DFT results

Crystal & Symmetry & Functional & Remark & ω$_{max}$(Γ) [cm-1] \\
\hline
Fr$_3$CsBr$_4$F$_4$ & Amm2 & HSE06 & without LO-TO splitting & 284 \\